DFT results

Crystal & System & Functional & Remark & log10 of the barrier-crossing rate in s⁻¹ per vacant site from the gas phase at 100 °C and 1 Torr & log10 of the barrier-crossing rate in s⁻¹ per vacant site from the gas phase at 200 °C and 1 Torr & log10 of the barrier-crossing rate in s⁻¹ per vacant site from the gas phase at 300 °C and 1 Torr & log10 of the barrier-crossing rate in s⁻¹ per vacant site from the gas phase at 400 °C and 1 Torr & log10(kf/s⁻¹) at 100 °C starting from the adsorbed pre-reaction complex & log10(kf/s⁻¹) at 200 °C starting from the adsorbed pre-reaction complex \\
\hline
α-cristobalite SiO2(101) with a single-silanol surface concentration of 4.9 × 10¹⁴ cm⁻² & reaction O-SiH2(SiH3)* + NH3 → O-SiH2(NH2)* + SiH4 (co-reactant's ligand exchange; following O-H* + Si3H8 → O-SiH2(SiH3)* + SiH4; the grafted Si is bonded to one O of the surface), 1.63 nm² surface cell & transition-state theory on HSE06-D3(BJ)//r²SCAN+rVV10 & r2SCAN+rVV10 missed its lab check on barriers; a higher saddle may lie on the way & -10.0 & -7.5 & -5.8 & -4.7 & -9.2 & -4.7 \\